Computed values

r²SCAN molecular dynamics gives the recoil ejection of F from the surface of F/W(110) at a coverage of 28.3 atoms/nm² (topmost F, bonded to 1 surface W atom, initial velocity along the outward normal, 0.85 nm² supercell, T = 0 K) (remark: this method missed its lab check on differences between elements' cohesive energies) a threshold recoil energy of 6.60 eV and a ratio of the threshold recoil energy to the frozen-atom removal energy of 1.03.

ωB97M-V/SMD//B3LYP-D4 predicts that Si–N bond scission by N(CH3)4⁺/OH⁻ in water for the Si(NH2)(OH)2-N(SiH3)2 cluster model of silicon nitride (extra explicit H2O: 3, etchant: 1 mol/L, preassociated, mechanism: associative) (remark: this method missed its lab check; ωB97M-V's Si-N barriers are far below those from measured etch rates) has a Gibbs energy barrier at 25 °C (largest rise from the reactants or any minimum reached first) of 57.1 kJ/mol and a log10 of the Eyring rate per bond in s⁻¹ (25 °C, 1 mol/L of preassociated etchant) of 2.8.

PBEsol on HSE06 geometries predicts that Cl on O's site next to Zr on Al's site in alpha-Al2O3 (R-3c) (charge 0, spin 1, about C1 symmetry, nucleus: O with 3 Al at 1.82 to 1.95 Å and 1 Zr at 2.31 Å, 2.31 Å from the atom with the most spin) (remark: the ground state is unsure) has an isotropic ¹⁷O hyperfine coupling a of -10.3 MHz, an axial ¹⁷O hyperfine coupling b (A∥ = a + 2b) of -1.51 MHz and a net spin on the atom (in its Voronoi cell) of 0.041 electrons.

r²SCAN+rVV10 gives a surface N atom (bonded to H and Si, and to Si of the adsorbate; donating an H bond to N; level with the adsorbate-free surface's top heavy atom) beside the adsorbed product of the step N-SiCl3* + N2H4 → N-SiCl2(NHNH2)* + HCl (earlier: SiCl4 binds at N-H and loses Cl as HCl) on (0001)-oriented β-Si3N4 with surface concentrations of 6.0 × 10¹⁴ NH2/cm² and 6.0 × 10¹⁴ NH/cm² (0.67 nm⁻² coverage) (remark: the product may have lower forms) a bond length N-H of 1.03 Å, a bond length N-Si of 1.74 Å, a bond length N-Si (to the adsorbate) of 1.67 Å and a hydrogen-bond length from H to its acceptor (donated to N) of 1.87 Å.

HSE06 ΔSCF on r²SCAN+rVV10 geometries predicts that an N atom (bonded to 2 C and Hf) of intact adsorbed HfCp(NMe2)3 on dehydrated a-SiO2 (strained, exposed Si sites, 1.4 free OH nm⁻²) (0.69 nm⁻² coverage) (remark: not checked against measurements; one small patch, and a learned potential made the glass; the surface is metastable, as it has a lower form; partly dissociated, with a bond stretched by over 18%) has a core-level N 1s binding-energy shift (relative to N bonded to 2 C and Hf in gaseous HfCp(NMe2)3, a mean over 3 such atoms) of 1.46 eV.

PBEsol ΔSCF on r²SCAN+rVV10 geometries predicts that a C atom (in C4H10Al; bonded to 3 H and C; C-C 1.54 Å) of the adsorbed product of the step O-H* + AlEt3 → O-AlEt2* + C2H6 on amorphous Ta2O5 surface with OH at an areal density of 4.7 nm⁻² (0.79 nm⁻² coverage) (remark: its lab check passed, but had no case like this; one small patch, and a learned potential made the glass; the surface is metastable, as it has a lower form; the product may have lower forms) has a core-level C 1s binding energy (from the vacuum level of the adsorbate-free surface, calibrated to one measured line) of 288.71 eV.

r2SCAN predicts that tetragonal P42/nmc Hf0.75Zr0.25O2 with Al substituting 6.25% of the cation sites and charge-compensating vacancies on 1.56% of the O sites (zero stress, one Hf23Zr7Al2O63 special quasirandom structure (SQS)) (remark: the same calculation in r2SCAN+rVV10 missed its lab check; the tetragonal cell is distorted, and is tetragonal only on average; the cell is held, and may deform if free) has a mean static permittivity (at fixed strain) of 48.7, a lowest principal static permittivity (at fixed strain) of 21.0, a middle principal static permittivity (at fixed strain) of 47.5 and a highest principal static permittivity (at fixed strain) of 77.5.

r2SCAN predicts that an O atom (bonded to 2 Ga and 1 Zn at 1.84 to 1.95 Å) in amorphous Ga-Zn oxide (Ga:Zn = 1:5) (defect-free, quenched sample 5) (remark: such values missed their lab check; a learned potential made the glass) has a quadrupole coupling C_Q of ¹⁷O of 4.09 MHz and a field-gradient asymmetry η of 0.79.

ωB97M-V/SMD//B3LYP-D4 gives the intermediate in the aqueous cleavage of the In-Sb bond of InCl2(H2O)-SbH2 (a cluster model of InSb) by OH⁻ (3 further explicit waters, etchant at 1 mol/L, hydrolysis; at this point: with the bond broken and no new group other than water on the metal) a In-Sb Wiberg bond order (bond to the leaving group) of 0.03.

r²SCAN+rVV10 gives one adsorbed Na atom on an Pt(100) substrate a distance to the nearest Pt atom (at its lowest site) of 3.00 Å, a height above the clean surface's outermost atom (at its lowest site) of 2.28 Å, a Bader charge (at its lowest site) of 0.87 e and a magnitude of its Hirshfeld spin moment (at its lowest site) of 0.00 μB.

LC-ωPBE-D3(BJ)/SMD//B3LYP-D4 gives the reaction of NH2OH, via its O atom, with the SiO2 cluster model Si(OSiH3)2F-OSiH3 that breaks the Si–O bond in aqueous solution (associative pathway, 3 additional explicit waters, etchant concentration 1 mol/L) (remark: this method missed its lab check) a Gibbs energy of the reactant complex relative to the separated reactants (25 °C) of 26.3 kJ/mol, a Gibbs energy of the first transition state relative to the separated reactants (Si-O forms, 25 °C) of 42.6 kJ/mol, a Gibbs energy of the first intermediate relative to the separated reactants (adduct, 25 °C) of 15.0 kJ/mol, a Gibbs energy of the second intermediate relative to the separated reactants (adduct, 25 °C) of 72.9 kJ/mol and a Gibbs energy of the product complex relative to the separated reactants (25 °C) of 24.0 kJ/mol.

r2SCAN gives an O atom (neighbours Zn at 1.96 Å (which has 5 O), Zn at 1.99 Å (4 O), Zn at 2.01 Å (4 O), In at 2.08 Å (4 O); 2.57 Å from the defect) at an O vacancy holding one H (charge -1; as H on metal; the missing O was bonded to 2 In and 1 Zn; nearest metals In at 1.7 Å, Zn at 1.8 Å, In at 2.6 Å, Zn at 2.8 Å and In at 3.0 Å) in indium zinc oxide (amorphous, 1 In per 5 Zn) (remark: not checked against measurements; a learned potential made the glass; it may ionize in a larger cell; metals trap two of the electrons, and in HSE06 such forms are almost never as stable as charge +1; without the cell's charged background, about 0.2 eV higher per unit of positive charge; with the core hole its sign may differ) an initial-state O 1s binding-energy shift (relative to its element's mean in the defect-free film) of -0.39 eV and an initial-state O 1s binding-energy shift (relative to the same atom without the defect) of -0.46 eV.